First-principles data

When the (V<sub>Al</sub> + Y<sub>Al</sub>) complex in w-AlN (charge -3) is calculated with DFT (r2SCAN) (remark: such values missed their lab check), the initial-state N 1s ΔBE referenced to the defect-free host (1 atom, distance to defect center 1.9 Å, algebraic minimum over 2 nonequivalent sites at that distance) is -2.84 eV, the initial-state N 1s core-level binding energy shift relative to the pristine crystal for an atom 1.9 Å from the defect center (higher value of 2 inequivalent site types at that distance) is -1.97 eV, the N 1s binding-energy shift from the defect-free crystal in the initial-state approximation (average of 2 atoms 2.8 Å from the defect center) is -1.81 eV, the N 1s E<sub>B</sub>(defective) − E<sub>B</sub>(pristine) in the initial-state picture for an atom 2.9 Å from the defect centre is -2.78 eV, the N 1s E<sub>B</sub>(defective) − E<sub>B</sub>(pristine) in the initial-state picture for an atom 3.0 Å from the defect centre is -2.77 eV and the N 1s E<sub>B</sub>(defective) − E<sub>B</sub>(pristine) in the initial-state picture for an atom 3.6 Å from the defect centre is -1.77 eV.